DFT results

amorphous phase of GeO2, reaction Ge-O + HBr → Ge-Br + H-O of one molecule with one Ge-O bond, molecule alongside, prior to cleavage of one 1.75 Å bond chosen for its low-lying saddle point, between the attacked Ge (bonded to 4 O) and the leaving O (bonded to 2 Ge, angle at O 127°) / r2SCAN+rVV10 (remark: a learned potential made the glass) / r(Ge_attacked–O_leaving): 1.75 Å / Ge–Br distance (attacked atom to the molecule's Br): 5.11 Å / distance between the Br of the molecule and the transferred H: 1.44 Å / leaving O–transferred H separation: 2.84 Å